First-principles data

| Compound | Case | Method | Remark | Result |
|---|---|---|---|---|
| HCOOH_ads on iridium (111) | - | rev-vdW-DF2 | - | shortest bond from adsorbate O to surface Ir 2.16 Å; longest O-C bond length within the adsorbate 1.30 Å; C-H bond length within the adsorbate 1.10 Å; O-H bond length within the adsorbate 1.02 Å |
| atomic oxygen on the bare IrO2(110) surface | 0.83/nm² coverage | RPBE | the thin slab distorts | shortest bond from adsorbate O to surface Ir 1.78 Å |